First-principles data

gaseous GeCl3OC(CH3)(O); ωB97X-D3(BJ); dipole moment: 2.49 D
non-crystalline Zn2SiO4, reaction Zn-O + HCl → Zn-Cl + H-O of one molecule with one Zn-O bond, averaged over 3 representative bonds; r2SCAN on r2SCAN+rVV10 geometries (remark: the same calculation in r2SCAN+rVV10 missed its lab check on reaction energies; a learned potential made the glass; the search is unsure in glasses with a metal; many such bonds gave no path; at some sites the attacked bond doesn't fully break; at some sites it includes a lasting rearrangement of the glass); reaction energy (from the free gas and the empty glass, negative if favourable): 0.70 eV
monoclinic zirconia [No. 14], lanthanum–scandium complex (La_Zr–Sc_Zr), charge -1, spin 1/2, about C1 symmetry, nucleus: Zr with 7 O at 2.02 to 2.37 Å, 2.09 Å from the atom with the most spin; hybrid DFT (HSE06) (remark: this charge is never the stable one; the isotropic part is numerically unsure by about 3 MHz; the isotropic part lacks core polarization); principal ⁹¹Zr hyperfine value (smallest in size): 13.4 MHz; principal ⁹¹Zr hyperfine value (middle in size): 14.7 MHz; principal ⁹¹Zr hyperfine value (largest in size): 16.0 MHz
a-In-Zn-O (cation ratio In:Zn = 2:1), Zn atom (bonded to 4 O; 2.14 Å from the defect) at interstitial H (charge -1; as a hydroxyl; nearest metals Zn at 2.1 Å, Zn at 2.4 Å, In at 2.7 Å, In at 2.8 Å and In at 2.9 Å); DFT (r2SCAN) (remark: not checked against measurements; a learned potential made the glass; it may ionize in a larger cell; metals trap two of the electrons, and in HSE06 such forms are almost never as stable as charge +1; without the cell's charged background, about 0.2 eV higher per unit of positive charge; with the core hole its sign may differ); initial-state Zn 1s binding-energy shift (relative to its element's mean in the defect-free film): 0.17 eV; initial-state Zn 1s binding-energy shift (relative to the same atom without the defect): 0.13 eV